DFT results

1. rutile TiO2 (space group P42/mnm), Ru on Ti's site, charge -1, spin 1/2, about D2h symmetry, nucleus: Ru with 6 O at 2.00 to 2.05 Å, part of the defect and with the most spin: HSE06 net spin on the atom (in its Voronoi cell) 0.830 electrons, net s spin on the atom (in its PAW sphere) 0.004 electrons, net p spin on the atom (in its PAW sphere) 0.003 electrons, net d spin on the atom (in its PAW sphere) 0.798 electrons
2. zinc-blende GaP, Si(Ga)-V(Ga) associate, charge +1, spin 3/2, about Cs symmetry, nucleus: P with 4 Ga at 2.36 to 2.37 Å, 3.79 Å from the atom with the most spin: PBEsol on HSE06 geometries (remark: the ground state is unsure; not a gapped ground state in this method) net spin on the atom (in its Voronoi cell) 0.048 electrons
3. 3C-SiC, Fe(Si), 3C polytype, charge +2, spin 1, about Td symmetry, nucleus: Si with 4 C at 1.88 to 1.89 Å, 4.37 Å from the atom with the most spin, mean of 6 alike: r²SCAN on HSE06 geometries (remark: may be spin-contaminated) net spin on the atom (in its Voronoi cell) 0.000 electrons
4. α-Al₂O₃, C(O)-La(Al) associate, charge +1, spin 1/2, about C1 symmetry, nucleus: Al with 6 O at 1.83 to 2.03 Å, 2.53 Å from the atom with the most spin: r²SCAN on HSE06 geometries (remark: this charge is never the stable one) net spin on the atom (in its Voronoi cell) 0.005 electrons
5. β-Si₃N₄ (space group P6₃/m), B(Si)-Mg(Si) associate, charge -2, spin 1/2, about Cs symmetry, nucleus: Si with 4 N at 1.73 to 1.77 Å, 3.19 Å from the atom with the most spin, mean of 2 alike: PBEsol on HSE06 geometries net spin on the atom (in its Voronoi cell) 0.002 electrons
6. HfZrO₄ (space group Pc), Sc(Hf), polar orthorhombic phase, Hf and Zr in alternate (001) planes, charge +1, spin 1, about C1 symmetry, nucleus: Hf with 7 O at 2.02 to 2.25 Å, 2.25 Å from the atom with the most spin: r²SCAN on HSE06 geometries (remark: a lower, rearranged state exists) net spin on the atom (in its Voronoi cell) -0.013 electrons
7. monoclinic HfO2 (space group P21/c), Y on Hf's site next to Zr on Hf's site, charge 0, spin 1/2, about C1 symmetry, nucleus: Zr with 7 O at 1.99 to 2.26 Å, part of the defect, 3.72 Å from the atom with the most spin: DD-PBE0 on HSE06 geometries net spin on the atom (in its Voronoi cell) -0.001 electrons
8. rutile SnO₂ (space group P4₂/mnm), Au(Sn), charge -1, spin 1, about D2h symmetry, nucleus: Sn with 6 O at 2.02 to 2.08 Å, 3.2 Å from the atom with the most spin, mean of 2 alike: DD-PBE0 on HSE06 geometries (remark: the ground state is unsure) net spin on the atom (in its Voronoi cell) 0.002 electrons